| compound | space group | theory | volume per atom [Å³ per atom] |
|---|---|---|---|
| HgZn$_{5}$S$_{6}$ | No. 156 | PBEsol | 20.1 |